{"compound": "alpha-aluminum(III) oxide", "space_group": "R-3c, rhombohedral", "system": "Er-for-Al substitution, neutral", "method": "PBEsol (partly with r2SCAN force constants) + T-matrix", "remark": "not checked against measurements", "lowest resonant phonon-scattering frequency (sharp or broad, from the scattering phase shifts) [THz]": 2.9}
{"compound": "Si0.5Ge0.5(100)-(2×1), with one H on each dimer atom", "system": "etch step (*Si)GeH3 + *Ge-H → *Si + *Ge + GeH4(g) (GeH4 leaving, with a neighbour's H; once the site has reacted with 2 H2), at the Ge that starts bonded to H at 1.53, H at 1.53, H at 1.54 and Si at 2.40 Å, whose 2.40 Å bond breaks, 1.22 nm² cell", "method": "HSE06-D3(BJ)//r2SCAN+rVV10", "remark": "its k-points omit Γ, so the gap may be too wide; may include the relief of strain in an etched pit; one random arrangement of the alloy", "computed gap of the thin slab with its surface states (after the step, with any gaseous product gone) [eV]": 1.02, "highest occupied level of the slab (after the step, with any gaseous product gone, relative to vacuum) [eV]": -5.34, "lowest unoccupied level of the slab (after the step, with any gaseous product gone, relative to vacuum) [eV]": -4.32}
{"compound": "single Ga atom on suspended single-layer 1H-MoTe2 with one V_Te in the top face", "method": "RPBE on r2SCAN+rVV10 geometries", "remark": "not checked against measurements", "barrier to pass through the sheet from where it lands (from above) [eV]": 3.28, "barrier to pass through the sheet from where it lands (from below) [eV]": 2.01}
{"compound": "amorphous gallium zinc oxide with an atomic Ga:Zn ratio of 1:1", "system": "O atom (neighbours Ga at 1.82 Å (which has 3 O), Zn at 1.90 Å (4 O), Ga at 1.96 Å (5 O); 3.02 Å from the defect) at an O vacancy holding one H (charge 0; as H on metal; the missing O was bonded to 1 Ga and 3 Zn; nearest metals Zn at 1.8 Å, Zn at 1.9 Å, Ga at 1.9 Å, Ga at 2.9 Å and Zn at 3.0 Å)", "method": "HSE06 on r2SCAN geometries", "remark": "not checked against measurements; a learned potential made the glass; it may ionize in a larger cell; this form is never the stable one in HSE06", "isotropic ¹⁷O hyperfine coupling [MHz]": -69.4, "principal ¹⁷O hyperfine value (smallest in size) [MHz]": -59.7, "principal ¹⁷O hyperfine value (middle in size) [MHz]": -60.2, "principal ¹⁷O hyperfine value (largest in size) [MHz]": -88.4}
{"compound": "reaction Co(cyclo[C(CHCH3)CHCHCHCH])(EtCp)* → Co(EtCp)* + cyclo[C(CHCH3)CHCHCHCH]* on Co/Si-terminated CoSi2(110)", "method": "rev-vdW-DF2", "remark": "this method missed its lab check", "activation barrier from the adsorbed reactant [eV]": 0.61}
{"compound": "ZnO(10-10) (wurtzite, P6_3mc, bare surface)", "system": "ligand transfer O* + SOBr2 → O-SOBr* + Br*, which hands Br to a top Zn atom (originally bonded to 3 O), 1.34 nm² cell", "method": "r2SCAN+rVV10", "remark": "other bonds change too", "zero-point correction to the reaction energy (from the separated reactants to the product) [eV]": 0.02}
{"compound": "Si dangling bond (backed by three C) with added NH2 near the interface of Al2O3 on 4H-SiC(0001)", "system": "0.9 Å into the 4H-SiC from interface 1, the Si face, (0001), of 4H-SiC against Al2O3", "method": "DFT-HSE06", "remark": "one site in one model; shallow levels aren't counted; a lower structure may be missing; the passivant also bonds to other atoms; its depth differs with its charge", "stable charge across the gap of 4H-SiC [e]": 0.00}
{"compound": "amorphous indium zinc oxide with an atomic In:Zn ratio of 2:1", "system": "In atom (bonded to 5 O; to 6 O without the defect; 3.44 Å from the defect) at interstitial H (charge +1; as a hydroxyl; nearest metals Zn at 2.4 Å, In at 2.6 Å, Zn at 2.8 Å, In at 2.9 Å and In at 2.9 Å)", "method": "HSE06 on r2SCAN geometries", "remark": "such values missed their lab check, which had only other elements; a learned potential made the glass", "quadrupole coupling C_Q of ¹¹⁵In [MHz]": -209}
{"compound": "gaseous AgMe", "system": "name: methylsilver", "method": "G0W0@ωB97X-D3(BJ)//ωB97X-D3(BJ)", "remark": "not checked against measurements", "binding energy of occupied level 1 (counted from the highest, with levels of like energy grouped) [eV]": 8.3, "binding energy of occupied level 2 (counted from the highest, with levels of like energy grouped) [eV]": 11.7, "binding energy of occupied level 3 (counted from the highest, with levels of like energy grouped) [eV]": 12.0, "binding energy of occupied level 4 (counted from the highest, with levels of like energy grouped) [eV]": 12.5, "binding energy of occupied level 5 (counted from the highest, with levels of like energy grouped) [eV]": 13.5, "binding energy of occupied level 6 (counted from the highest, with levels of like energy grouped) [eV]": 21.0}
{"compound": "amorphous indium gallium oxide with an atomic In:Ga ratio of 3:1", "system": "O atom (bonded to 3 In and 1 Ga; 3.19 Å from the defect) at an O vacancy (charge 0; the missing O was bonded to 4 In; nearest metals In at 1.8 Å, In at 2.0 Å, In at 2.4 Å, In at 2.6 Å and In at 3.3 Å)", "method": "LAK on r2SCAN geometries", "remark": "such values missed their lab check; a learned potential made the glass; it may ionize in a larger cell", "quadrupole coupling C_Q of ¹⁷O [MHz]": -1.33}
{"compound": "HfO2 (hafnium(IV) oxide)", "space_group": "Pca21, orthorhombic", "system": "pair made of an Y-for-Hf substitution and a Sr-for-Hf substitution, charge 0, spin 1/2, about C1 symmetry, nucleus: Hf with 7 O at 2.02 to 2.25 Å, 4.39 Å from the atom with the most spin", "method": "r2SCAN on HSE06 geometries", "remark": "a lower, rearranged state exists; the electron may be partly the host's own; the isotropic part lacks core polarization", "isotropic ¹⁷⁷Hf hyperfine coupling a [MHz]": 4.09, "axial ¹⁷⁷Hf hyperfine coupling b (A∥ = a + 2b) [MHz]": 2.71}
{"compound": "(110) surface of MgF2", "system": "ligand transfer F* + AlCl3 → Cl* + AlFCl2, which hands Cl to a top Mg atom (originally bonded to 5 F), 1.58 nm² cell", "method": "r2SCAN+rVV10", "remark": "the ligand ends on another atom", "Cl-Mg distance in the product between the atoms that were meant to bond [Å]": 3.78}
{"compound": "In_4 on clean C54 TiSi2(001)", "system": "lowest form found, unreacted with the surface", "method": "RPBE", "remark": "the same calculation in r2SCAN+rVV10 missed its lab check; rests on an intact structure that is metastable against reacting with the surface; the thin slab distorts; the surface is metastable, as it has a lower form", "binding energy per atom against isolated adatoms (positive if bound) [eV]": 0.16, "energy to detach one atom as an isolated adatom [eV]": 0.30, "energy to split into adsorbed clusters of 2 and 2 atoms [eV]": -0.09}
{"compound": "amorphous InGaZnO4 with a low mass density of 5.24 g cm⁻³", "system": "O atom (neighbours Zn at 1.93 Å (which has 4 O), Zn at 1.95 Å (4 O), In at 2.10 Å (5 O), Zn at 2.31 Å (4 O)), defect-free, quenched sample 8, 1 eV broadening, energy scale calibrated to ZnO's measured peak", "method": "r2SCAN with a full core hole", "remark": "not checked against measurements; a learned potential made the glass", "peak cross-section of the O K-edge absorption (1st of 4 peaks) [Mb]": 1.34, "peak cross-section of the O K-edge absorption (2nd of 4 peaks) [Mb]": 0.66, "peak cross-section of the O K-edge absorption (3rd of 4 peaks) [Mb]": 0.58, "peak cross-section of the O K-edge absorption (4th of 4 peaks) [Mb]": 0.49}
{"compound": "amorphous gallium zinc oxide with an atomic Ga:Zn ratio of 5:1", "system": "Ga atom (bonded to 5 O; 3.35 Å from the defect) at an O vacancy holding one H (charge -1; as H on metal; the missing O was bonded to 3 Ga; nearest metals Ga at 1.8 Å, Ga at 1.8 Å, Ga at 2.5 Å, Ga at 3.4 Å and Ga at 3.7 Å)", "method": "HSE06 on r2SCAN geometries", "remark": "such values missed their lab check; a learned potential made the glass; metals trap two of the electrons", "quadrupole coupling C_Q of ⁷¹Ga [MHz]": 21.1}
{"compound": "hydroxyl-terminated β-Ga2O3(010), 5.8 terminal OH and 5.8 bridging OH per nm²", "system": "reaction OH* + H2O2 → OOH* + H2O (surface group's replacement), 1.37 nm² cell", "method": "ωB97M-V//r2SCAN+rVV10", "remark": "not checked against measurements; the path ends above the lowest product, and the step's own rise may be far lower", "overall barrier (largest rise from any state to a later one, desorption included) [eV]": 1.40}